First-principles data

Crystal & Space group & Functional & Computed minimum direct band gap [eV] \\
\hline
AcTaO4 & Cmc21 & GGA-PBEsol & 3.25 \\
BiCa3CuO12Ti3 & P1 & HSE & 1.99 \\